DFT results

monoclinic HfO2 (P21/c, #14), substitutional Sc on the Hf site neighboring substitutional Ta on the Hf site, charge +1, spin 1/2, about C1 symmetry, nucleus: O with 3 Hf at 2.04 to 2.18 Å, 2.72 Å from the atom with the most spin
functional: r2SCAN on HSE06 geometries
remark: in a test radical the isotropic part was over 25% off the all-electron value
¹⁷O hyperfine coupling (Axx + Ayy + Azz)/3: -13.0 MHz
axial component of the ¹⁷O hyperfine tensor, (A∥ − A_iso)/2: -11.7 MHz

monoclinic ZrO2, substitutional F on the O site neighboring substitutional Hf on the Zr site, charge 0, spin 1/2, on the O site with 3 Zr at a mean 2.09 Å, about C1 symmetry, nucleus: O with 4 Zr at 2.14 to 2.28 Å, 2.21 Å from the atom with the most spin
functional: PBEsol on HSE06 geometries
¹⁷O hyperfine coupling (Axx + Ayy + Azz)/3: 2.04 MHz
axial component of the ¹⁷O hyperfine tensor, (A∥ − A_iso)/2: -4.94 MHz
¹⁷O CQ: -0.50 MHz
site spin magnetisation (Voronoi-cell integration): 0.060 electrons

alpha-Al2O3, substitutional Be on the Al site, charge +1, spin 1, about C1 symmetry, nucleus: O with 3 Al at 1.81 to 1.86 Å, 2.63 Å from the atom with the most spin
functional: HSE06 hybrid DFT
¹⁷O hyperfine coupling (Axx + Ayy + Azz)/3: -4.88 MHz
axial component of the ¹⁷O hyperfine tensor, (A∥ − A_iso)/2: -3.88 MHz
¹⁷O CQ: 3.37 MHz
asymmetry of the EFG tensor: 0.16
site spin magnetisation (Voronoi-cell integration): 0.054 electrons
s-orbital spin population in the atom's PAW sphere: 0.002 electrons